Calculated properties

* amorphous HfO2 with 6.7 OH/nm², reaction Hf(NMe2)4 → HfC8H24N4(H)* (in which the surface's O-H bond parts, with what it took from the surface in brackets; Hf(NMe2)4 = tetrakis(dimethylamido)hafnium) at a full inhibitor layer of imidazole (bound by imidazole + OH* → C3H3N2* + H2O; 3.3 per nm²), surface cell area 1.19 nm²: optB88-vdW//r2SCAN+rVV10 (remark: not checked against measurements; one patch of a glass that a learned potential made) ΔE_rxn (separated reactants → adsorbed products) -2.22 eV
* bare Ru(0001) slab, reaction Mn(EtCp)2 → C14H17Mn* + H* (by C-H scission; Mn(EtCp)2 = bis(ethylcyclopentadienyl)manganese), surface cell area 1.01 nm²: r2SCAN+rVV10 (remark: not checked against measurements; other bonds change too; the gas's spin state is unsure) ΔEr for forming the adsorbed products from the non-interacting reactants, with the surface annealed -5.26 eV
* amorphous SiO2 with 4.1 OH/nm², reaction C5H10F3OSi* + H* → C5H11F3OSi at a full inhibitor layer of (dimethylamino)dimethyl(3,3,3-trifluoropropyl)silane (bound by SiMe2(C2H4CF3)(NMe2) + H* → SiC5H10F3* + C2H7N; 2.1 per nm²), surface cell area 1.45 nm²: ωB97M-V//r2SCAN+rVV10 (remark: r2SCAN+rVV10 missed its lab check on layers' densities and losses; one patch of a glass that a learned potential made; the reference surface relaxed to a lower form; the slab has a lower form) E_rxn, adsorbed final state 2.10 eV, overall reaction energy to the desorbed, non-interacting products 3.04 eV, E_des of the gaseous product 0.94 eV
* H/O/TiN(111) with a full O layer on the next-layer N sites and an H:O ratio of 1:3, H sitting on O, reaction O-H* + Hf(MeCp)2Me2 → O-Hf(MeCp)Me2* + MeCpH (Hf(MeCp)2Me2 = dimethylbis(methylcyclopentadienyl)hafnium), surface cell area 1.62 nm²: rev-vdW-DF2//r2SCAN+rVV10 (remark: not checked against measurements) overall reaction energy, separated reactants to separated products -0.75 eV
* bare Mo(110), reaction [C6H13S]* + MoO2Cl2 → Cl* + [C6H13S]MoO2Cl* at a full inhibitor layer of hexanethiol (bound by HexSH → C6H13S* + ½ H2; 5.9 per nm²), less one molecule per cell,, 1.54 nm² cell: rev-vdW-DF2//r2SCAN+rVV10 (remark: not checked against measurements; other bonds change too; the reference layer relaxed to a lower form) ΔE_rxn (separated reactants → adsorbed products) -3.29 eV, overall reaction energy, separated reactants to separated products 1.60 eV
* bare Cu(111), reaction [C6H6N]* + Si(NCO)4 → NCO* + [C6H6N]Si(NCO)3 at a full inhibitor layer of aniline (bound by aniline → C6H6N* + ½ H2; 5.4 per nm²), less one molecule per cell,, 1.48 nm² cell: r2SCAN+rVV10 (remark: not checked against measurements) ΔE_rxn (separated reactants → adsorbed products) -0.84 eV, overall reaction energy, separated reactants to separated products -0.18 eV
* amorphous MoO3 with 4.1 OH/nm² (model of the native oxide on Mo), reaction [C5H5N]* + Ru(tmm)(CO)3 → [C5H5N]Ru(tmm)(CO)2* + CO (Ru(tmm)(CO)3 = tricarbonyl(trimethylenemethane)ruthenium) at a full inhibitor layer of pyridine (bound by pyridine → C5H4N* + H*; 2.0 per nm²), surface cell area 1.46 nm²: r2SCAN+rVV10 (remark: not checked against measurements; one patch of a glass that a learned potential made) overall reaction energy, separated reactants to separated products 1.43 eV
* amorphous Si3N4 surface with 4.3 NH2 nm⁻² and 4.3 NH nm⁻², reaction Ru(acac)2(CO)2 → Ru(acac)2(CO)* + CO (Ru(acac)2(CO)2 = bis(acetylacetonato)dicarbonylruthenium), surface cell area 2.33 nm²: optB88-vdW//r2SCAN+rVV10 (remark: not checked against measurements; its edge-sharing tetrahedra may be unusually reactive; one patch of a glass that a learned potential made; the slab has a lower form) ΔE_rxn (separated reactants → adsorbed products) -0.44 eV, overall reaction energy, separated reactants to separated products -0.15 eV, E_des of the gaseous product 0.29 eV
* clean TiSi2(001) with the C54 structure, reaction C5H4N* + H2 → pyridine + H* at a full inhibitor layer of pyridine (bound by pyridine → C5H4N* + H*; 3.8 per nm²), surface cell area 1.57 nm²: RPBE//r2SCAN+rVV10 (remark: r2SCAN+rVV10 missed its lab check on layers' densities and losses; other bonds change too; the slab has a lower form) ΔE_rxn (separated reactants → adsorbed products) 0.47 eV, overall reaction energy, separated reactants to separated products 0.44 eV, E_des of the gaseous product -0.03 eV
* clean distorted cubic-phase TaN(100), reaction SiMe2(NMe2)2 → C6H17N2Si* + H* (by C-H scission, with the H going to the surface's N; SiMe2(NMe2)2 = bis(dimethylamino)dimethylsilane), surface cell area 1.54 nm²: RPBE//r2SCAN+rVV10 (remark: not checked against measurements; a structure isn't fully relaxed; its electronic state is in doubt; the ideal slab's distortion is peculiar to this cell) ΔE_rxn (separated reactants → adsorbed products) 0.84 eV
* bare W(110) slab, reaction [C6H6N]* + WOCl4 → Cl* + [C6H6N]WOCl3* at a full inhibitor layer of aniline (bound by aniline → C6H6N* + ½ H2; 2.7 per nm²), surface cell area 1.48 nm²: optB88-vdW//r2SCAN+rVV10 (remark: not checked against measurements) ΔE_rxn (separated reactants → adsorbed products) -1.45 eV
* NH2- and H-passivated Si(100)-(2×1) with one of each on every dimer and the NH2 groups lined up on a single side of the row, reaction [C4H9S]* + MoO2Cl2 → Cl* + [C4H9S]MoO2Cl at a full inhibitor layer of butanethiol (bound by BuSH + NH2* → C4H9S* + NH3; 3.4 per nm²), surface cell area 1.18 nm²: optB88-vdW//r2SCAN+rVV10 (remark: not checked against measurements) ΔE_rxn (separated reactants → adsorbed products) -0.71 eV, overall reaction energy, separated reactants to separated products 0.31 eV